r²SCAN on r²SCAN+rVV10 geometries predicts that a Si atom (in C3H9Si; bonded to 3 C, and to N of the surface) of the adsorbed product of the step N-H* + SiMe3(NMe2) → N-SiMe3* + HNMe2 on θ-TaN(0001), with a full layer of NH in the places of the next N (adsorbed at an areal density of 1.12/nm²) (remark: an idealized termination; the program warned about the relaxation's electronic state; the product may have lower forms) has a net Bader charge of the silicon atom in the ground state of 2.85 e.

PBEsol ΔSCF on r²SCAN+rVV10 geometries predicts that a Cl atom (bonded to Ta; Cl-Ta 2.30 Å; one of 4 alike) of intact adsorbed TaCl5 on β-Si₃N₄(0001) carrying 6.0 F nm⁻² and 6.0 NH nm⁻² (adsorbed at an areal density of 0.67/nm²) (remark: its lab check passed, but had no case like this) has a Cl 2p3/2 binding energy (referenced to the vacuum level of the adsorbate-free surface, calibrated to one measured line) of 204.56 eV.

ωB97X-D3(BJ) gives the gas-phase protolysis Hf(N(CH3)2)3Cp + CH3OH → Hf(N(CH3)2)3(CH3O) + CpH an entropy of activation at 298 K and 1 bar (singlet pathway, from separated reactants) of -169.7 J/(mol K) and a zero-point energy correction to the activation enthalpy from separated reactants (singlet pathway) of -10.4 kJ mol⁻¹.

LAK on r²SCAN geometries predicts that an O atom (bonded to 2 Ga and 2 Zn; to 1 Ga and 2 Zn without the defect; 2.75 Å from the defect) at interstitial H (charge -1; as H on metal; nearest metals Ga at 1.6 Å, Zn at 2.5 Å, Zn at 3.0 Å, Zn at 3.1 Å and Zn at 3.2 Å) in a-Ga-Zn-O (cation ratio Ga:Zn = 2:1) (remark: such values missed their lab check; a learned potential made the glass; usually not the lowest form at this charge; the sign means little, as η is near 1) has a ¹⁷O quadrupole coupling constant (C_Q) of -2.13 MHz.

PW6B95-D3(BJ)//ωB97X-D3(BJ) gives the vapor-phase conversion of SiCl(CH₂CH₃)(CH₃)₂ and Zn(C₂H₅)₂ into SiCl(CH₂CH₃)₂(CH₃) and Zn(C₂H₅)(CH₃) by exchange of ligands (remark: not checked against measurements) a ΔH_rxn at 298 K of -10.0 kJ mol⁻¹.

hybrid DFT (HSE06) predicts that a fluorine atom occupying an oxygen lattice site paired with a nitrogen atom occupying an oxygen lattice site (FO–NO) in rutile SnO₂ (charge +1, spin 1/2, about C2v symmetry, nucleus: O with 3 Sn at 2.07 Å, 2.94 Å from the atom with the most spin, mean of 4 alike) has an isotropic part of the ¹⁷O hyperfine tensor of -0.18 MHz, a ¹⁷O dipolar hyperfine coupling T (A∥ = a_iso + 2T) of -1.55 MHz, a ¹⁷O CQ of 6.41 MHz, an electric field gradient asymmetry parameter of 0.09, a N↑ − N↓ in the atom's Voronoi cell of 0.006 electrons and a net p-electron spin within the atom's projector augmented-wave sphere of 0.005 electrons.

r²SCAN on HSE06 geometries gives a magnesium atom occupying a silicon lattice site paired with antisite silicon on the carbon sublattice (MgSi–SiC) in 4H-SiC (4H polytype, charge +3, spin 1/2, on the quasi-cubic site of C and the quasi-cubic site of Si, about Cs symmetry, nucleus: Mg with 3 C at 2.15 to 2.52 Å and 3 Si at 2.37 to 2.39 Å, part of the defect, 2.37 Å from the atom with the most spin) (remark: the isotropic part lacks core polarization) an isotropic part of the ²⁵Mg hyperfine tensor of -7.06 MHz and a b(²⁵Mg) = (A∥ − a)/2 of -4.36 MHz.

r²SCAN ΔSCF on r²SCAN+rVV10 geometries predicts that a surface Hf atom (bonded to 6 O, and to N of the adsorbate; 1.8 Å below the adsorbate-free surface's top heavy atom; one of 2 alike) beside the adsorbed product of the step O-H* + Sn(NMe2)4 → O-Sn(NMe2)3* + HNMe2 on hydroxyl-covered monoclinic HfO₂(1̄11) with OH densities of 2.3 nm⁻² (terminal) and 2.3 nm⁻² (bridging) (adsorbed at an areal density of 0.76/nm²) (remark: its lab check passed, but had no case like this; its calibration, in a metal, may not carry over; the product may have lower forms; less sure, as electrons probably drifted into a level that the hole pulls down; less sure for a transition metal in a compound) has a Hf 4f7/2 binding energy (referenced to the vacuum level of the adsorbate-free surface, calibrated to one measured line) of 21.39 eV.